Simulation summary

formula & space group & theory & cell volume per atom [A^3/atom] \\
\hline
ordered KCaAs$_{0.25}$P$_{0.75}$ & Pmm2 & HSE06 & 32.0 \\